Computed values

## Tb2MgS4 (C2/m, no. 12)
HSE results
remark: 4f levels left out
theoretical band gap: 2.85 eV

## LiBF4 (I-42m)
HSE results
theoretical band gap: 11.43 eV

## PbSn3 (P-6m2, no. 187)
r²SCAN results
theoretical band gap: 0.00 eV

## LiMgAlAs2 (P-4m2, no. 115)
HSE results
theoretical band gap: 1.50 eV

## Ac2Ti3Si2O13 (Cm, no. 8)
r²SCAN results
theoretical band gap: 3.47 eV

## potassium hexafluoroniobate (P4_2/mcm, no. 132)
r²SCAN results
theoretical band gap: 6.12 eV

## CsTl2SbF6 (R3, no. 146)
HSE results
theoretical band gap: 4.58 eV

## Cs3AlICl5 (F-43m, no. 216)
GGA-PBE results
theoretical band gap: 3.94 eV

## MnCr2SeS3 (Cm, no. 8)
r²SCAN results
theoretical band gap: 0.76 eV

## NaAlH4 (Cmcm)
GW (G0W0 from r2SCAN) results
theoretical band gap: 4.93 eV

## Pb3Bi2Te6 (R-3m, no. 166)
HSE results
theoretical band gap: 0.90 eV

## Tl4PbO3 (P3m1)
HSE results
theoretical band gap: 1.00 eV

## AgAuP3 (C2/m, no. 12)
HSE results
theoretical band gap: 0.59 eV

## ZrNiSi (Pnma, no. 62)
HSE results
theoretical band gap: 0.00 eV

## Ba3La2Sb2Se3 (R3m)
HSE results
theoretical band gap: 0.92 eV

## As2Te2S (C2, no. 5)
HSE results
theoretical band gap: 0.24 eV

## Rb2C14(CO3) (P-6, no. 174)
r2SCAN+rVV10 results
theoretical band gap: 0.00 eV

## Zr3Pt2Ga (Fd-3m, no. 227)
r²SCAN results
theoretical band gap: 0.00 eV

## LaICl3 (P2_1/m, no. 11)
r2SCAN+rVV10 results
theoretical band gap: 1.34 eV

## TiFe4P2 (P4_2/mnm, no. 136)
r²SCAN results
theoretical band gap: 0.00 eV

## pyrochlore sodium antimonate
HSE results
theoretical band gap: 3.53 eV
lab value: NaSbO3 (ilmenite, R-3): band gap 3.6 eV

## RbEuBr3 (Pnma)
r2SCAN+rVV10 results
theoretical band gap: 1.29 eV

## Ir3As2P4 (P2_1/c, no. 14)
HSE results
theoretical band gap: 1.17 eV

## LaYSi2Te6 (R3, no. 146)
r2SCAN+rVV10 results
theoretical band gap: 1.29 eV

## β-tin telluride
HSEsol results
theoretical band gap: 0.07 eV
lab value: band gap 0.18 eV (NaCl type, at L)

## cesium thorate (Cmc2_1, no. 36)
HSE results
theoretical band gap: 4.07 eV

## P2NBr7 (C2, no. 5)
HSE results
theoretical band gap: 2.42 eV

## Mn3Fe2O2F8 (Pnnm, no. 58)
r2SCAN+U results
theoretical band gap: 2.06 eV

## Na2InSbS4 (C2, no. 5)
r²SCAN results
theoretical band gap: 0.43 eV

## RbTaS3 (Pna2_1, no. 33)
HSE results
theoretical band gap: 2.03 eV

## LaCo2Ni2B4 (P4_2, no. 77)
GGA-PBE results
theoretical band gap: 0.00 eV

## KAuI3 (C2/m, no. 12)
HSE results
theoretical band gap: 1.02 eV